crystal & case & functional & remark & result \\
\hline
vacuum-separated HfO$_{2}$ (001) slab containing 6 cation planes and constructed from the nonpolar orthorhombic structure (space group Pbcn) & indexed on a 4.9 × 5.7 × 5.2 Å cell, with 2 H2O taken up on each face per 28 Å² cell & HSE06 on r²SCAN+rVV10 geometries & not checked against measurements & energy above the monoclinic bulk (space group P21/c), with H$_{2}$O referenced to the free molecule at 0 K 22.4 meV per cation; bulk energy difference ΔE, parent phase minus monoclinic (P21/c) phase 65.5 meV per cation \\
slab model of the monoclinic Hf$_{0.5}$Zr$_{0.5}$O$_{2}$ (001) surface (P21/c, free-standing, 2 cation layers) & Hf and Zr in alternate planes, with 2 H2O taken up on each face per 27 Å² cell & PBEsol on r²SCAN+rVV10 geometries & not checked against measurements & energy above the monoclinic bulk (space group P21/c), with H$_{2}$O referenced to the free molecule at 0 K -102.3 meV per cation; bulk energy difference ΔE, parent phase minus monoclinic (P21/c) phase 0.1 meV per cation \\
a free-standing (011) film of 8 cation layers cut from monoclinic (P21/c) ZrO2 & with 5 H2O taken up on each face per 38 Å² cell & LDA on r²SCAN+rVV10 geometries & not checked against measurements & energy above the monoclinic bulk (space group P21/c), with H$_{2}$O referenced to the free molecule at 0 K -435.4 meV per cation \\